DFT results

## Mg6Ga2N (Fm-3m), (111) surface, 14.9 Å film
r²SCAN+D3(BJ)+SOC results
remark: doubtful: it includes the strain energy of another functional's geometry
surface formation energy: 1.0 J m-2

## RuRhCoAl3 (P3m1), (11-20) surface, 8.3 Å film
HSE results
remark: doubtful: it includes the strain energy of another functional's geometry
surface formation energy: 2.6 J m-2

## η-AuSn₄(001) surface (Ccce, no. 68), 9.8 Å thick film
PET-MAD-S 1.6 (machine-learned potential) results
surface formation energy: 0.4 J m-2

## BeCd₃S₄(100) surface (I4̄2m, no. 121), 5.6 Å thick film
HSE results
surface formation energy: 1.1 J m-2